At the r2SCAN+rVV10 level, RuPdSbTe3 (Pm, monoclinic) shows a rigidity modulus of 47 GPa and a modulus of elasticity of 121 GPa. According to G0W0@r2SCAN (with r2SCAN's spin-orbit coupling added), Li2Ca2SiTe (Pmc21) has a computed smallest direct gap from G0W0 with spin-orbit coupling of 0.87 eV and a computed ΔEg (direct minus fundamental, SOC-corrected G0W0) of 0.00 eV. At the r²SCAN level, a (010) slab of Be2RhNiTa2 (Cmcm, orthorhombic) (spin-restricted) shows a surface energy γ of 2.44 J/m². At the r²SCAN level, a (312) slab of Mo7V (P4/mmm, tetragonal) shows a vacuum work function of 3.99 eV. At the r2SCAN+rVV10 level, Ta16CsTe3Se5 (Cm, monoclinic) shows a volume of 24.3 Å³/atom. According to r²SCAN, Na7O7P (P213, cubic) has a formation energy from the elements of -1.77 eV/atom. According to r2SCAN+rVV10, GdAg14Cd6GaSn6Te14Se14 (C2) has a mass density of 5.99 g/cm3, a signed distance to the hull of all other phases (positive above) of 74 meV atom⁻¹ and an E_coh per atom of 3.08 eV/atom. According to r2SCAN+rVV10, a (001) slab of BeHgO2 (P-1, triclinic) has a semilocal IP of 6.60 eV and an electron affinity (semilocal DFT) of 5.22 eV. According to an optimally tuned hybrid (PBE-based), SnBe2GeP4 (P2221, orthorhombic) has a tuned short-range exact-exchange admixture of 22.5 % and a quadratic spread of the Wannier function used to tune the functional of 2.81 Å². At the HSE06 level, CaDy2Se4 (P2/m) (remark: 4f levels left out) shows a computed band gap of 1.86 eV. According to HSE06 with spin-orbit coupling, on the junction's k-mesh, TaAg3Te3Se (R3m, rhombohedral) (donors: 5, acceptors: 5, bias: 0.3) has a computed bandgap of the junction crystal including SOC of 1.80 eV. At the r2SCAN+rVV10 level, CuRu2Li (P-3m1, trigonal) shows a rigidity modulus of 42 GPa and a modulus of elasticity of 115 GPa.